We ran DFT-PBEsol on m-ZrO2 (P21/c) (-3% biaxial strain relative to the polar phase's (011) plane, lowest-energy orientation for this phase) (remark: not checked against measurements) and found that its mean static permittivity (at fixed strain) is 21.5, its static permittivity normal to the film (at fixed strain, with its long axis at about 45° to the film's normal, its twofold axis in the film's plane and the normal within its acute angle) is 20.2, its mean optical permittivity is 5.28, its lowest principal static permittivity (at fixed strain) is 17.6, its middle principal static permittivity (at fixed strain) is 21.5 and its highest principal static permittivity (at fixed strain) is 25.5. We ran DFT-r2SCAN on N-doped Pca2₁ Hf0.5Zr0.5O2 with N substituting on 3.12% of the anion sublattice and compensating O vacancies on 1.56% of O sites (Hf16Zr16O61N2 SQS (one configuration), (001) film, in-plane strain 0% biaxial, single domain, long axis labelled 1, polarization axis labelled 3 with its sense taken from the fluorite parent) (remark: not checked against measurements) and found that its elastic constant C11 is 375 GPa, its elastic constant C22 is 397 GPa, its elastic constant C33 is 403 GPa, its elastic constant C23 is 133 GPa, its elastic constant C13 is 112 GPa and its elastic constant C12 is 145 GPa. We ran rev-vdW-DF2 on RuCpEt(CO)2 adsorbed on bare Mo(110) (coverage 0.89 × 10¹⁴ cm⁻², molecular state) (remark: the same calculation in r2SCAN+rVV10 missed its lab check) and found that its adsorption energy (negative if bound) is -3.88 eV. When a Zn atom (bonded to 4 O at 1.88 to 2.09 Å) in amorphous InGaZnO4 (cooled at 270 K/ps) (defect-free, quenched sample 8) is calculated with LAK on r²SCAN geometries (remark: such values missed their lab check; a learned potential made the glass), the quadrupole coupling C_Q of ⁶⁷Zn is -26.6 MHz. When interstitial H in amorphous In-Ga oxide (In:Ga = 1:5) (180-atom sample no. 8) is calculated with HISS + transition-state theory with r²SCAN prefactors (remark: a learned potential made the glass; the activation energy is too high, to judge by measurements), the log10 of the defect's diffusivity in cm²/s (at 100 °C, Fermi level at the conduction band minimum, with trapping at charge -1) is -23.1, the log10 of the defect's diffusivity in cm²/s (at 200 °C, Fermi level at the conduction band minimum, with trapping at charge -1) is -18.2, the log10 of the defect's diffusivity in cm²/s (at 300 °C, Fermi level at the conduction band minimum, with trapping at charge -1) is -15.1 and the log10 of the defect's diffusivity in cm²/s (at 400 °C, Fermi level at the conduction band minimum, with trapping at charge -1) is -12.8. We ran r²SCAN+rVV10 on rescaled PBEsol geometries on S atom adsorption on the (111) surface of cubic copper [Fm-3m, No. 225] (stepped (332) slab, no reconstruction, step type: B (close-packed, triangular microfacet), terrace width: 11.7 Å, coverage: 1 S per 7.6 Å of step, site: step, S–Cu bonds: 2 edge + 1 foot + 2 terrace) (remark: not checked against measurements) and found that its energy relative to its best terrace site is -0.30 eV. When Al(CH3)ClI on Al-terminated Al3Ta(110) is calculated with r²SCAN+rVV10//rev-vdW-DF2 (remark: the same calculation in rev-vdW-DF2 missed its lab check on binding energies), the harmonic free energy of adsorption at 10 Pa (200 °C) is -0.85 eV, the harmonic free energy of adsorption at 10 Pa (300 °C) is -0.58 eV and the harmonic free energy of adsorption at 10 Pa (400 °C) is -0.30 eV. We ran rev-vdW-DF2//r²SCAN+rVV10 on the reaction aniline → C6H6N* + H* (by C-H scission) on clean (10-10) facet of Ru (slab cell with a surface area of 0.92 nm²) (remark: r2SCAN+rVV10 missed its lab check on barriers; its electronic state is in doubt; r2SCAN+rVV10's magnetism here may be an artefact) and found that its activation barrier (from the adsorbed state) is 0.27 eV and its transition-state energy (relative to the separated reactants) is -2.60 eV. When a substitutional Ti impurity at the Hf site in ferroelectric orthorhombic hafnium dioxide (M_tot = 2 μ_B at q = +2, M_tot = 1 μ_B at q = +1) is calculated with DFT-r2SCAN (remark: the same atoms are lower as another defect; one charge would lose its carrier to a band; the host itself traps this carrier about as well; this method missed its lab check), the transition level above valence band (+2/+1) is -0.24 eV and the transition level below conduction band (+2/+1) is 5.17 eV. We ran ωB97M-V//ωB97X-D3(BJ) on dissociative electron attachment to gas-phase AlClBr yielding Cl⁻ and AlBr (remark: not checked against measurements) and found that its thermochemical threshold energy at 0 K is -0.71 eV. We ran RPBE//r²SCAN+rVV10 on HfI4 adsorbed on bare TiN(100) surface (slab cell with a surface area of 1.16 nm²) (remark: not checked against measurements) and found that its molecular adsorption energy (negative if bound) is -1.33 eV. When the gas-phase reaction YCp3(py) → YCp3 + pyridine (py: pyridine) is calculated with r²SCAN-D4//PBE0-D3(BJ) (remark: not checked against measurements), the bond dissociation enthalpy at 298 K is 71.5 kJ/mol. When an O atom (neighbours In at 2.09 Å (which has 6 O), In at 2.15 Å (5 O), In at 2.17 Å (5 O), In at 2.22 Å (6 O)) in amorphous In2O3 (defect-free, quenched sample 4, 1 eV broadening, energy scale calibrated to ZnO's measured peak) is calculated with r²SCAN with a full core hole (remark: not checked against measurements; a learned potential made the glass), the peak cross-section of the O K-edge absorption (1st of 3 peaks) is 0.77 Mb, the peak cross-section of the O K-edge absorption (2nd of 3 peaks) is 0.77 Mb and the peak cross-section of the O K-edge absorption (3rd of 3 peaks) is 0.89 Mb. When dissociative electron attachment to gas-phase NCl2 yielding Cl⁻ and NCl is calculated with CCSD(T)//ωB97X-D3(BJ) (remark: not checked against measurements), the thermochemical threshold energy at 0 K is -1.64 eV. When a C atom (in C5H5Hf; bonded to H, 2 C and Hf; one of 5 alike) of the adsorbed product of the step O-H* + (O)2Hf(C5H5)(NMe2)* → (O)3Hf(C5H5)* + HNMe2 (earlier: HfCp(NMe2)3 binds at O-H and loses NMe2 as HNMe2, then the grafted group loses NMe2 as HNMe2 to another O-H) on amorphous SiO2 bearing 4.1 OH groups per square nanometer (surface coverage 0.69 nm⁻²) is calculated with r²SCAN+rVV10 (remark: one small patch, and a learned potential made the glass; the surface is metastable, as it has a lower form; the product may have lower forms), the bond length C-H is 1.08 Å, the shortest bond length C-C is 1.41 Å, the longest bond length C-C is 1.42 Å, the bond length C-Hf is 2.50 Å and the height above the adsorbate-free surface's top heavy atom is 2.1 Å. We ran RPBE on rescaled rev-vdW-DF2 geometries on one silver atom incorporated on the aluminum sublattice in the outermost plane of the aluminum-terminated (110) face of Al3Ti (remark: the same calculation in rev-vdW-DF2 missed its lab check on pure metals) and found that its substitution energy (Ag taken from solid Ag, Al returned to solid Al) is 0.40 eV and its segregation energy (from the like site 5.4 Å deep, negative if this site is favored) is -0.63 eV.